Calculations on interstitial As in bixbyite In2O3 in Ia-3 with r²SCAN with HSE06 band edges yield a charge-state transition level (+3/+2) referenced to the VBM of 2.37 eV, a charge-state transition level (+3/+2) under the CBM of 0.23 eV, a charge-state transition level (+2/+1) referenced to the VBM of 2.50 eV and a charge-state transition level (+2/+1) under the CBM of 0.10 eV.

With r2SCAN, we obtain for a complex of an oxygen substitutional on nitrogen and a carbon substitutional on nitrogen in beta-silicon nitride (remark: the host may rearrange around C_N–O_N(-2)) a charge-state transition level (0/-2) referenced to the VBM of 3.90 eV.

With HSE06, we obtain for an iron substitutional on aluminum in amorphous AlN (avg. over sites) (remark: this method failed its lab check in oxides; a learned potential made the glass) a charge-state transition level (+1/0) referenced to the VBM of 0.62 eV.

With r²SCAN with HSE06 band edges, we obtain for Co on Ta's site in TbTaO4 in C2/c (remark: 4f levels left out) a charge-state transition level (+2/0) referenced to the VBM of 1.08 eV and a charge-state transition level (+2/0) under the CBM of 4.62 eV.

Calculations on a silicon substitutional on phosphorus in orthorhombic MgCuP in No. 62 with HSE06 yield an acceptor ionization energy (0/-1) of 0.01 eV and a charge-state transition level (0/-1) under the CBM of 0.48 eV.

With HSE06, we obtain for a vacancy on the magnesium sublattice in normal spinel magnesium orthotitanate a charge-state transition level (+4/+3) referenced to the VBM of 0.15 eV, a charge-state transition level (+4/+3) under the CBM of 6.15 eV, an acceptor ionization energy (0/-1) of 1.46 eV and a charge-state transition level (0/-1) under the CBM of 4.84 eV.

With HSE06, we obtain for hydrogen at an interstitial site in rhombohedral SbSiTe3 in No. 148 a charge-state transition level (+1/-1) referenced to the VBM of 0.13 eV and a charge-state transition level (+1/-1) under the CBM of 0.80 eV.

Calculations on a cobalt substitutional on hafnium in amorphous HfO2 (avg. over sites) with r2SCAN (remark: the same calculation in HSE06 failed its lab check; a learned potential made the glass) yield a charge-state transition level (-1/-2) referenced to the VBM of 1.69 eV and a charge-state transition level (-2/-3) referenced to the VBM of 3.92 eV.

Calculations on interstitial H in IrSb2 in P21/c with HSE06 (remark: further charges may be stable) yield a charge-state transition level (+1/-1) referenced to the VBM of 0.57 eV and a charge-state transition level (+1/-1) under the CBM of 0.19 eV.

With r²SCAN with HSE06 band edges, we obtain for a titanium substitutional on niobium in monoclinic CuNbO3 in No. 14 (remark: further charges may be stable) an acceptor ionization energy (0/-1) of 0.94 eV and a charge-state transition level (0/-1) under the CBM of 0.87 eV.

With HSE06, we obtain for a chlorine substitutional on oxygen in cassiterite (tin dioxide) (remark: further charges may be stable) a charge-state transition level (+1/0) referenced to the VBM of 2.81 eV. Measurements on SnO2 (rutile, P42/mnm) find a defect level below the conduction band of 0.12 eV (for Cl, donor).

With HSE06, we obtain for a bismuth self-interstitial in monoclinic Ca2BiF in No. 14 (remark: further charges may be stable) a charge-state transition level (+1/-1) referenced to the VBM of 0.62 eV and a charge-state transition level (+1/-1) under the CBM of 0.94 eV.